Task: estimate the r2SCAN+rVV10 result for the band of the Si-O stretch of OH bonded to Si (mixed with the bend of OH bonded to Si; motion of the slab's own bonds; 8 modes per cell) at the reacting site before the step O-H* + SiMe3Cl → O-SiMe2Cl* + CH4 on α-cristobalite SiO2(101) surface with 4.9 single silanol groups per nm² (in-plane cell area of 1.6 nm²).
Answer: mean length of the bonds involved in the stretch 1.630 Å, Cartesian harmonic force constant k coupling the two atoms along their bond 26.3 eV/Å² and contribution of the assigned motion to the band 52 %

Q: What does DFT (PBEsol) give for the band of the antisymmetric Si-N stretch of NH bonded to two Si (mixed with the bend of NH bonded to two Si; 9 modes per cell) on β-Si3N4(0001) with 6.0 Cl and 6.0 NH per nm² (in-plane cell area of 1.5 nm²)?
A: The mean length of the bonds involved in the stretch is 1.699 Å.

Q: What does DFT (PBEsol) give for the band of the Si-H stretch of SiH bonded to Ge and two Si (one mode per cell) beside the reacting site before the step Si2H6(g) → Si2H5* + H* (at two bonded surface atoms (bare Ge and bare Ge)) on Si(110) slab with H atoms on the remaining surface sites (in-plane cell area of 1.3 nm²)?
A: The mean length of the bonds involved in the stretch is 1.513 Å.

Q: What does DFT (PBEsol) give for the band of the Mo-O stretch of O bonded to Mo (one mode per cell) at the reacting site after the step MoOCl4 → MoOCl3* + Cl* on bare copper (111) substrate (in-plane cell area of 0.9 nm²) (remark: the product may have lower forms)?
A: The mean length of the bonds involved in the stretch is 1.670 Å.

Q: What does DFT (PBEsol) give for the band of the antisymmetric C-H stretch of CH3 bonded to N (2 modes per cell) at the reacting site before the step NMe2* → NMe* + CH3* (earlier: NMe2 is adsorbed alone) on bare molybdenum (110) substrate (in-plane cell area of 1.1 nm²)?
A: The mean length of the bonds involved in the stretch is 1.109 Å.

Q: What does r2SCAN+rVV10 give for the band of the symmetric Rh-Al stretch of Al bonded to two C and three Rh (mixed with the motion of the slab's own bonds; one mode per cell) at the reacting site before the step Cl* + AlMe2* → AlMe2Cl (earlier: AlMe2Cl monomer dissociates at its bond to Cl) on bare rhodium (111) substrate (in-plane cell area of 1.0 nm²)?
A: The mean length of the bonds involved in the stretch is 2.453 Å, the Cartesian harmonic force constant k coupling the two atoms along their bond is 4.7 eV/Å² and the contribution of the assigned motion to the band is 55 %.

Task: estimate the DFT (PBEsol) result for the band of the symmetric Si-C stretch of CH3 bonded to Si (one mode per cell) at the reacting site after the step SiMe3Cl → SiMe3* + Cl* on clean TiN(100) (in-plane cell area of 1.2 nm²) (remark: the product may have lower forms).
Answer: mean length of the bonds involved in the stretch 1.889 Å

Task: estimate the r2SCAN+rVV10 result for the band of the Si-O stretch of O bonded to Hf and Si (mixed with the Hf-O stretch of O bonded to Hf and Si; one mode per cell) at the reacting site after the step O-H* + HfCl4 → O-HfCl3* + HCl on Si0.5Ge0.5(100) in which the dimer Si carries OH and the dimer Ge carries H, alternating sides along the row (in-plane cell area of 1.2 nm²) (remark: one random arrangement of the alloy; the product may have lower forms).
Answer: mean length of the bonds involved in the stretch 1.667 Å, Cartesian harmonic force constant k coupling the two atoms along their bond 19.2 eV/Å² and contribution of the assigned motion to the band 56 %

Q: What does DFT (PBEsol) give for the band of the Si-H stretch of SiH bonded to Ge and two Si (one mode per cell) at the reacting site before the step H* + H* → H2(g) (at the two atoms of one dimer (Si-H and Si-H)) on otherwise clean Si0.75Ge0.25(001)-2×1 (in-plane cell area of 2.4 nm²)?
A: The mean length of the bonds involved in the stretch is 1.507 Å.

Task: estimate the rev-vdW-DF2 result for the band of the Hf-O stretch of OH bonded to two Hf (mixed with the bend of OH bonded to two Hf; the higher in wavenumber of 2 such; one mode per cell) at the reacting site before the step O-HfCl3* + H2O → O-HfCl2(OH)* + HCl (earlier: HfCl4 binds at O-H and loses Cl as HCl) on hydroxylated monoclinic HfO2(-111) with terminal and bridging OH densities of 2.3 and 2.3 nm⁻² respectively (in-plane cell area of 1.3 nm²).
Answer: mean length of the bonds involved in the stretch 2.059 Å

Task: estimate the rev-vdW-DF2 result for the band of the O-H stretch of hydrogen-bonded OH bonded to Ga and In (one mode per cell) at the reacting site before the step O-H* + O-MoO2Cl* → (O)2MoO2* + HCl (earlier: MoO2Cl2 binds at O-H and loses Cl as HCl) on amorphous InGaZnO4 surface model (OH coverage = 6.9 nm⁻²) (in-plane cell area of 1.2 nm²) (remark: one small patch, and a learned potential made the glass).
Answer: mean length of the bonds involved in the stretch 0.995 Å

Q: What does r2SCAN+rVV10 give for the band of the symmetric W-F stretch of F bonded to Ru and W (one mode per cell) at the reacting site after the step WF6 → WF5* + F* on Ru(0001) with a (2×2) O adlayer at quarter-monolayer coverage in hcp hollows (in-plane cell area of 1.0 nm²) (remark: the product may have lower forms)?
A: The mean length of the bonds involved in the stretch is 1.958 Å and the Cartesian harmonic force constant k coupling the two atoms along their bond is 10.5 eV/Å².

Q: What does rev-vdW-DF2 give for the band of the Ir-C stretch of CH2 bonded to C and Ir (2 modes per cell) at the reacting site after the step ZnEt* → Zn* + Et* (earlier: ZnEt2 dissociates at its bond to Et) on bare iridium (111) substrate (in-plane cell area of 1.0 nm²) (remark: the product may have lower forms)?
A: The mean length of the bonds involved in the stretch is 2.139 Å.

Q: What does DFT (PBEsol) give for the band of the Al-O stretch of OH bonded to Al (mixed with the bend of OH bonded to Al; the 2nd highest in wavenumber of 3 such; one mode per cell) on amorphous Al2O3 with 7.2 OH per nm² (1.1 nm² cell) (remark: one small patch, and a learned potential made the glass)?
A: The mean length of the bonds involved in the stretch is 1.747 Å.